[r²SCAN+rVV10] Ta5Rh (C2/m): magnetic moment = 0.00 μB/atom
[r²SCAN+rVV10] Fe6Ga (R-3m): magnetic moment = 2.16 μB/atom
[r²SCAN] YIr3P (#107): magnetic moment = 0.00 μB/atom
[r²SCAN+rVV10] defect chalcopyrite CdAl2S4 (#82): magnetic moment = 0.00 μB/atom